{"formula": "intermediate in the aqueous cleavage of the Si-C bond of Si(OH)3-C2H5 (a cluster model of a low-k film, as made or after a plasma) by OH⁻", "case": "3 further explicit waters, etchant at 1 mol/L, associative path; at this point: adduct", "xc": "B3LYP-D4/C-PCM", "Si–C distance to the leaving group [Å]": 1.892}
{"formula": "amorphous SiO2 with 4.1 OH per nm²", "case": "band of the Si-O stretch of O bonded to Mo and Si (mixed with the symmetric Mo-O stretch of O bonded to Mo and Si; one mode per cell) at the reacting site after the step O-H* + O-MoCl4* → (O)2MoCl3* + HCl (earlier: MoCl5 binds at O-H and loses Cl as HCl), 1.5 nm² cell", "xc": "r2SCAN+rVV10", "remark": "such values missed their lab check in r2SCAN+rVV10; one small patch, and a learned potential made the glass; the product may have lower forms", "harmonic frequency [cm^-1]": 1026, "vibrational wavenumber in the harmonic approximation with hydrogen exchanged for deuterium [cm^-1]": 1023}
{"formula": "bare W(110) surface", "case": "inhibitor layer of ethanol (bound by EtOH → C2H5O* + ½ H2), 1.48 nm² cell", "xc": "rev-vdW-DF2//r2SCAN+rVV10", "remark": "r2SCAN+rVV10 missed its lab check on layers' densities and losses", "incremental reaction energy per molecule from 5.4 to 6.1 molecules per nm² [eV]": -0.82, "incremental reaction energy per molecule from 6.1 to 6.7 molecules per nm² [eV]": -0.77, "incremental reaction energy per molecule from 6.7 to 7.4 molecules per nm² [eV]": -0.02}
{"formula": "Al5 on S-deficient monolayer MoS₂ (freestanding, one S vacancy per 16 top S sites)", "case": "lowest form found, unreacted with the surface", "xc": "r2SCAN+rVV10", "remark": "this method missed its lab check", "formation energy per metal atom (reference: bulk metal) [eV]": 0.88, "E_bind per atom, free-atom reference (positive = stable) [eV]": 2.86}
{"formula": "hydroxylated α-Al₂O₃(0001) (15.3 bridging OH/nm²)", "case": "surface O atom (bonded to H and Al, and to B of the adsorbate; donating an H bond to O; 0.6 Å above the adsorbate-free surface's top heavy atom) beside intact adsorbed BBr3, coverage 0.73 per nm²", "xc": "HSE06 ΔSCF on r2SCAN+rVV10 geometries", "remark": "its lab check passed, but had no case like this; a bond of the surface opens", "O 1s core-level binding energy (CLBE, from the surface's pre-adsorption vacuum level, aligned to one measured peak) [eV]": 536.83, "O 1s binding energy shift relative to the substrate peak [eV]": 2.67}
{"formula": "wurtzite-type GaN with scandium substituted on 50% of the cation sites", "case": "(0001) film at +2% biaxial strain, one quasi-random Ga24Sc24N48 cell, single domain", "xc": "DFT (r2SCAN)", "remark": "not checked against measurements", "piezoelectric stress constant e33 [C/m²]": 3.53, "piezoelectric stress constant e31 [C/m²]": -0.57, "piezoelectric stress constant e15 [C/m²]": -0.08, "e31,f [C/m²]": -4.03}
{"formula": "gallium(III) phosphide", "sg": "No. 186", "case": "(101̄0) Holt-type IDB, after sliding sideways from the ideal structure, repeated every 30 Å", "xc": "TASK on r2SCAN geometries", "remark": "not checked against measurements", "calculated band-gap shrinkage [eV]": 0.455, "valence band maximum relative to that of the perfect crystal [eV]": 0.340, "conduction band minimum relative to that of the pristine bulk [eV]": -0.115}
{"formula": "gas-phase silylation Ir(EtCp)(chd) + SiH4 → Ir(SiH3)(chd) + EtCpH", "case": "EtCpH: 1-ethylcyclopentadiene, chd: 1,3-cyclohexadiene", "xc": "ωB97X-D3(BJ)", "length of the reacting Ir–C bond in the first reactant [Å]": 2.19, "MBO(Ir–C) for the reacting bond in the first reactant": 2.12, "Hirshfeld stockholder charge of the first reactant's iridium atom [e]": 0.15, "internuclear distance of the reacting H–Si bond in the second reactant [Å]": 1.48, "BO_Mayer(H–Si) of the reacting bond in reactant 2": 0.96}